Q: What does PET-OMat-S (machine-learned potential) give for La2Zn3Ag5 (space group C2) (remark: doubtful: the cell and its end members may not have kept one structure)?
A: The mixing energy relative to LaZn4 and LaAg4 in the Cmcm structure is -16.62 meV atom⁻¹.